We ran r2SCAN on skutterudite Co2Ge3S3 and found that its frequency of the highest polar LO mode is 385 1/cm.

When monoclinic C6H4Cl2N2NiO (P2/c, No. 13) is calculated with r2SCAN+rVV10 and HSE06, the frequency of the highest polar LO mode is 3227 1/cm.

When tetragonal AuCl (I41/amd, No. 141) is calculated with r2SCAN and r2SCAN+rVV10, the frequency of the highest polar LO mode is 327 1/cm.

When AgBi2F12 (P-1) is calculated with r2SCAN+rVV10 and HSE06, the frequency of the highest polar LO mode is 614 1/cm.

When petedunnite (CaZnSi2O6) is calculated with r2SCAN, the frequency of the highest polar LO mode is 1124 1/cm.

When monoclinic K2MnF5·H2O (P21/m, No. 11) is calculated with r2SCAN+U and HSE06, the frequency of the highest polar LO mode is 3613 1/cm.

We ran r2SCAN+U and HSE06 on NaNi(SO4)F·2H2O (P21/m) and found that its frequency of the highest polar LO mode is 3634 1/cm.

We ran r2SCAN on CaAl2Sb2O7 (R32) and found that its frequency of the highest polar LO mode is 992 1/cm.